| Formula | Space group | Functional | Result |
|---|---|---|---|
| Ca2CuAu3Sn4 | P-4m2 | r2SCAN meta-GGA | formation energy per atom -0.45 eV/atom |
| Gd$_2$SCl$_4$ | C2/c, no. 15 | r2SCAN meta-GGA | gap to the next-higher conduction band in the same spin channel 0.00 eV; hole effective mass m$_p$* 3.3 mₑ; hole DOS effective mass 6.2 mₑ; VB effective density of states at 300 K 3.8e+20 cm^-3; VB1–VB2 splitting in the spin channel of the VBM 0.00 eV |
| La$_2$N$_2$S | C2/c, no. 15 | r2SCAN meta-GGA | Pugh's ratio B/G 1.67; v$_l$ 5.29 km s⁻¹; shear sound velocity 3.05 km s⁻¹; average speed of sound 3.39 km s⁻¹; Θ$_D$ 377 K; minimum phonon thermal conductivity 0.89 W/(m K) |
| Co5Zn | P-62m | r2SCAN meta-GGA | electronic density of states at the Fermi level N(E$_F$) 0.61 per eV per atom |
| SrAg$_5$Te$_4$ | Immm, no. 71 | r²SCAN+rVV10 | optical dielectric constant (real part, 633 nm) 7.4; imaginary part of the relative permittivity at 633 nm 2.9 |
| C$_6$H$_8$N$_2$O$_2$S$_2$ | P2$_1$/c, no. 14 | r²SCAN+rVV10 | energy above the convex hull 275 meV atom⁻¹; cohesive energy (E$_{coh}$) 4.50 eV/atom; D$_{calc}$ 1.72 g/cc |
| Y$_4$PtTe$_3$ | Cmmm, no. 65 | r²SCAN+rVV10 | reflectivity at 450 nm 30 %; reflectivity at 550 nm 28 %; reflectivity at 633 nm 26 %; reflectivity at 650 nm 25 % |
| TlAgTe | Pnma, no. 62 | r²SCAN+rVV10 shifted to the HSE06 gap | refractive index in the long-wavelength limit 3.78; electronic part of the relative permittivity (ε$_{el}$) 14.3; 589 nm refractive index 4.96; birefringence in the long-wavelength limit 0.265; birefringence at a wavelength of 589 nm 0.758; direct absorption onset at α = 1 μm⁻¹ 1.31 eV |